First-principles data

formula; symmetry; method; remark; frequency of the strongest Raman line in HSE06 [cm⁻¹]
CaLa(O2)2F; Cm; HSE06; with a line 68% as strong at 931 cm⁻¹; 998